Simulation summary

Formula	System	Functional	Remark	Result
SiO₂(101) surface (α-cristobalite) bearing 4.9 OH/nm² as single silanols	reaction O-TaCl4* + Si2H6 → O-TaHCl3* + SiH2(SiH3)Cl (ligand swap with a co-reactant; following O-H* + TaCl5 → O-TaCl4* + HCl; the grafted Ta is bonded to one O and one OH of the surface), A = 1.63 nm² per surface cell	r²SCAN+rVV10	-	Ta-H bond length of the newly formed bond in the product 1.73 Å
gas-phase reaction SiMe3(dmp) → SiMe3 + dmp	dmp: 3-dimethylaminopropyl	PBE0-D3(BJ)	-	interatomic distance from silicon to the carbon atom of the leaving ligand in the reactant 1.878 Å; interatomic distance from silicon to the nitrogen atom of the leaving ligand in the reactant 4.739 Å; total WMBO to the leaving ligand 0.88; relaxed force constant of the bond that breaks 278 N/m; Bader fragment charge of the leaving ligand before dissociation -0.70 e; electronic bond dissociation energy without fragment relaxation 409 kJ mol⁻¹
sixth intermediate in the aqueous cleavage of the Si-N bond of SiF2-NH in the ring SiF2NH(SiH2NH)2 (a cluster model of silicon nitride) by acid hydrolysis with H3O⁺	3 further explicit waters, etchant at 1 mol/L, associative path; at this point: adduct	ωB97M-V/SMD//B3LYP-D4	-	WBI(Si–N_leaving) 0.45; q_IAO(central Si) 1.89 e; leaving-nitrogen IAO charge -0.94 e
polar orthorhombic (Pca21) HfO2 with La on 6.25% of the cation sites and compensating vacancies on 1.56% of the O sites	(001) film at -1% biaxial strain, one quasi-random Hf30La2O63 cell, single domain, axis 1 the long one and 3 along the polarization as counted from fluorite	r²SCAN+rVV10	not checked against measurements	piezoelectric stress constant e33 -1.18 C/m²; piezoelectric stress constant e31 -1.23 C/m²; piezoelectric stress constant e32 -1.50 C/m²; piezoelectric stress constant e15 -0.17 C/m²; piezoelectric stress constant e24 0.66 C/m²